Crystal & Symmetry & Case & Theory & Remark & Result \\
\hline
Σ11 (113)[1-10] symmetric tilt grain boundary of CaF2-structured CoSi$_2$ with substitutional Zn on Si sites & - & boundary loaded with 1.07 solute atoms per nm² & LAK + Landauer transport & the same calculation in r2SCAN missed its lab check on pure metals' clean boundaries; may not be converged & change in specific resistance relative to the clean grain boundary -0.47 fΩ m²; specific resistance 1.60 fΩ m²; average reflection probability R 55.9 %; area-normalised Landauer conductance, G/A 0.3503 ×10¹⁵ S/m² \\
amorphous In-Ga-Zn oxide (In:Ga:Zn = 1:1:4) & - & Zn atom (bonded to 4 O; 3.13 Å from the defect) at interstitial H (charge +1; as a hydroxyl; nearest metals Zn at 2.4 Å, Ga at 2.5 Å, Zn at 2.7 Å, Zn at 2.7 Å and Zn at 2.7 Å) & r²SCAN & not checked against measurements; a learned potential made the glass; includes a lasting rearrangement of the glass; without the cell's charged background, about 0.2 eV higher per unit of positive charge; with the core hole its sign may differ & initial-state contribution to the Zn 1s binding energy shift from the average over Zn atoms in the defect-free film 0.07 eV; ΔE$_B$(Zn 1s, initial state) with respect to the same site in the defect-free cell -0.03 eV \\
α-cristobalite SiO2(101) with 4.9 single silanols per nm² & - & surface O atom (bonded to H and Si, and to Al of the adsorbate; donating an H bond to O; 0.1 Å below the adsorbate-free surface's top heavy atom) beside the adsorbed product of the step O-AlMe(OiPr)* + NH3 → O-Al(NH2)(OiPr)* + CH4 (earlier: AlMe2(OiPr) monomer binds at O-H and loses Me as CH4), coverage 0.61 per nm² & r²SCAN+rVV10 & the product may have lower forms & bond distance R(O–H) 0.98 angstrom; bond distance R(O–Si) 1.69 angstrom; oxygen–aluminum bond distance to the adsorbate 1.94 angstrom; H···acceptor distance of the hydrogen bond donated to O 2.10 angstrom \\
wet-etch step in which HF and H$_3$O⁺ in water jointly break the Ge-O bond of the SiGe cluster model GeH$_2$(SiH$_3$)-OH & - & extra explicit H2O: 3, etchant: 1 mol/L, preassociated, mechanism: associative & PBE0-D3(BJ)/SMD//B3LYP-D4 & this method missed its lab check & reactant-complex free energy at 25 °C, referenced to the free reactants 12.9 kJ mol⁻¹; ΔG of the adduct intermediate with respect to the separate reactants at 25 °C 9.9 kJ mol⁻¹; G(product complex) − G(separated reactants) at 25 °C 3.0 kJ mol⁻¹ \\
HCO adsorbed on the Al-terminated (110) surface of γ-TiAl & - & - & optB88-vdW//rev-vdW-DF2 & the same calculation in rev-vdW-DF2 missed its lab check; some starts fell apart, so it may be short-lived & formation energy E$_f$ with respect to gaseous CH$_4$, H$_2$O and H$_2$ 0.60 eV \\
amorphous In-Ga-Zn oxide (In:Ga:Zn = 5:1:6) & - & O atom (neighbours Zn at 2.11 Å (which has 4 O), In at 2.14 Å (5 O), In at 2.15 Å (4 O), In at 2.17 Å (6 O); 2.61 Å from the defect) at an O vacancy (charge +1; the missing O was bonded to 1 In and 3 Zn; nearest metals Zn at 1.8 Å, In at 2.0 Å, Zn at 2.5 Å, Zn at 2.8 Å and Zn at 3.7 Å) & HSE06 on r²SCAN geometries & a learned potential made the glass; it may ionize in a larger cell; this form is never the stable one in HSE06 & l = 0 component of the spin population in the atom's PAW augmentation sphere 0.009 electrons; p-electron spin moment of the atom within its PAW sphere 0.063 electrons \\
scandium trialuminide & Pm-3m & isolated 1.89 nm thick (111) slab, 8 atomic layers thick, top surface covered by an ordered fluorine overlayer at 3.5 atoms nm⁻² & PBEsol on rescaled r²SCAN geometries & not checked against measurements & adsorption energy per F atom relative to ½ F$_2$ (negative = bound, no ZPE) -4.39 eV \\
amorphous InGaZnO4 with 6.9 OH per nm² & - & Si atom (in H3OSi; bonded to 2 H and O, and to O of the surface) of the adsorbed product of the step O-SiH3* + H2O → O-SiH2(OH)* + H2 (earlier: SiH3(NiPr2) binds at O-H and loses NiPr2 as HNiPr2), coverage 0.86 per nm² & PBEsol ΔSCF on r²SCAN+rVV10 geometries & not checked against measurements; one small patch, and a learned potential made the glass; the surface is metastable, as it has a lower form; the product may have lower forms & Si 2p3/2 binding energy shift relative to Si bonded to 3 H and N in gas-phase SiH$_3$(NiPr$_2$) -0.32 eV \\
a single Ag adatom on Si(111), with one H on each top Si atom & - & unreacted with the surface & HSE06+D3(BJ)//r²SCAN+rVV10 & the same calculation in r2SCAN+rVV10 missed its lab check & −E$_{ads}$, relative to the free atom (positive for stable adsorption) 0.54 eV \\
β-Si3N4(0001) with 6.0 NH2 and 6.0 NH per nm² & - & C atom (in C2H11AlHfN3; bonded to 3 H and Al; C-Al 1.97 Å) of the adsorbed product of the step Hf-N-H* + AlMe3 → Hf-N-AlMe2* + CH4 (earlier: HfCl4 binds at N-H and loses Cl as HCl, then NH3 replaces the grafted group's Cl with NH2, releasing HCl (three times)), coverage 0.67 per nm² & r²SCAN ΔSCF on r²SCAN+rVV10 geometries & not checked against measurements; the product may have lower forms & C 1s core-level shift with respect to C bound to 3 H and Al in gaseous TMA -2.63 eV; C 1s BE shift (initial-state only, vs. C bound to 3 H and Al in Me3Al gas) -1.77 eV; final-state (screening) part of the C 1s shift (relative to C bonded to 3 H and Al in gaseous AlMe3) -0.86 eV \\
interstitial C at the asymmetric 31° grain boundary (-5 -3 4)/(-3 2 1) in θ-CuAl2 & - & site ranked 13 of 95 from the most stable by a learned potential, 0.91 solute atoms per nm² & r²SCAN + Landauer transport & this method missed its lab check on pure metals' clean boundaries & change in specific resistance relative to the clean grain boundary 0.067 fΩ m²; specific resistance 1.07 fΩ m²; ⟨R⟩ for electrons impinging from the (-5 -3 4) grain 51.0 %; ⟨R⟩ for electrons impinging from the (-3 2 1) grain 49.5 %; area-normalised Landauer conductance, G/A 0.4713 ×10¹⁵ S/m² \\
an adlayer of atomic Br on N/Ti-terminated TiN(100) & - & 1.07 nm² cell & r²SCAN+rVV10//rev-vdW-DF2 & not checked against measurements & adsorbate formation energy averaged over the layer, 7.5 nm⁻², with the chemical potential set by Br$_2$(g) -2.05 eV; adsorbate formation energy averaged over the layer, 8.4 nm⁻², with the chemical potential set by Br$_2$(g) -1.94 eV; adsorbate formation energy averaged over the layer, 9.3 nm⁻², with the chemical potential set by Br$_2$(g) -1.72 eV; adsorbate formation energy averaged over the layer, 11.2 nm⁻², with the chemical potential set by Br$_2$(g) -1.43 eV \\
Chevrel phase CaMo$_6$S$_8$ & - & r2SCAN-relaxed structure & r²SCAN + SOC + Boltzmann transport with a constant mean free path & not checked against measurements & transverse ordinary magnetoresistance Δρ/ρ$_0$ (three-axis mean, B × mean free path = 100 T·nm) 1.3 %; transverse ordinary magnetoresistance Δρ/ρ$_0$ (three-axis mean, B × mean free path = 1000 T·nm) 45 %; longitudinal orbital magnetoresistance Δρ/ρ at Bℓ = 100 T nm, averaged over three axes 0.70 %; longitudinal orbital magnetoresistance Δρ/ρ at Bℓ = 1000 T nm, averaged over three axes 23 % \\
Fe_i in amorphous SiO$_2$ & - & total charge +2, E$_F$ halfway between the band edges, sample mean over cells with the metal at each cell's lowest-energy site & r²SCAN & not checked against measurements; a learned potential made the glass & solution energy with bulk iron as the reference state 3.48 eV; solution energy relative to a free Fe atom -1.15 eV \\
process RuH(PF$_3$)(g) + e⁻ → Ru(PF$_3$)(g) + H⁺(g) + 2e⁻ & - & - & ωB97M-V//ωB97X-D3(BJ) & not checked against measurements & E$_{th}$ (thermochemical, 0 K) 16.27 eV \\
periclase (magnesia) & - & arsenic-for-magnesium substitution, charge state +3, free-carrier scattering neglected, defect concentration 1 × 10²⁰ cm⁻³, T = 300 K, RTA & PBEsol (partly with r²SCAN force constants) + T-matrix and Boltzmann transport & the same calculation in r2SCAN missed its lab check on dopants that give free carriers; the defect's scattering is probably a little low & cut-off frequency below which phonon modes account for 50% of the lattice heat conduction 5.5 THz; phonon mean free path at 50% cumulative thermal conductivity 29 nm \\
PH$_2$* → PH* + H* on Al/Rh-terminated RhAl(110) & - & - & rev-vdW-DF2 & - & stretched P-H bond length in the TS geometry (bond breaking) 1.96 angstrom; transition-state imaginary-mode wavenumber with immobile slab atoms, sign dropped 412 cm^-1; Bader charge on the adsorbate in the transition state (net) -0.34 e; ZPE difference between transition state and initial state -0.12 eV \\
gas-phase dissociative electron attachment e⁻ + AlCl2(NMe2) → AlCl(NMe2) + Cl⁻ & - & - & ωB97M-V//ωB97X-D3(BJ) & not checked against measurements & E$_{th}$ (thermochemical, 0 K) 1.61 eV \\
ZrO$_2$:Ti (Pca2₁, Ti on 25% of cation sites) & - & fully relaxed, one Zr$_{24}$Ti$_8$O$_{64}$ special quasirandom structure (SQS), single-domain, x_1 along the long axis and x_3 along P, with P referenced to fluorite & r²SCAN+rVV10 & functionals disagree widely & clamped-ion piezoelectric constant e33 0.57 C/m²; internal-relaxation part of the piezoelectric stress coefficient e33 -4.58 C/m² \\
perovskite SrTiO3 with 1 Zr for Ti in 4 formula units & - & (001) film at -2% biaxial strain, space group P4, pseudocubic axes a ≤ b, single domain at 0 K and fixed strain & LDA & the same calculation in r2SCAN+rVV10 missed its lab check; for one orientation of the dopants; the cell is polar, so this may be a frozen ferroelectric's response; omits the quantum motion that keeps real SrTiO3 non-polar & isotropic average of the static dielectric tensor 75.4; through-thickness static relative permittivity 41.7; static dielectric constant along a 92.2; total (electronic + ionic) dielectric constant along b 92.2; static permittivity ε$_c$ 41.7 \\
hafnon (hafnium orthosilicate) & - & carbon-for-oxygen substitution & HSE & - & emission linewidth at room temperature for electron capture by the 0 charge state 0.74 eV \\
Si(001) 2×1 surface without co-adsorbates & - & reaction H* + Br* → HBr(g) (recombinative desorption) at the two atoms of one dimer (Si-H and Ge-Br), cell cross-section 2.36 nm² parallel to the surface & HSE06-D3(BJ)//r²SCAN+rVV10 & r2SCAN+rVV10 missed its lab check on barriers; a lower path may exist; no saddle was found & ΔE‡ 2.49 eV \\
V_O defect in amorphous Ga-Zn oxide, Ga/Zn = 1/5 & - & structure 6, 150 atoms per cell, E$_F$ = E$_C$, μ = ½E(O$_2$) & DD-PBE0 & a learned potential made the glass; not checked against measurements; corrected for the glass's own relaxation & formation energy E^f[X^q] of the lowest-energy site, q = +2 3.53 eV \\
the reaction cyclo[CH(SiH)CHCHCHCH]* → (Cp)* + SiH* on Si-terminated MnP-type RhSi(011) (axes b < a < c) & - & - & rev-vdW-DF2 & not checked against measurements & ΔE of reaction with adsorbates at infinite separation 0.51 eV \\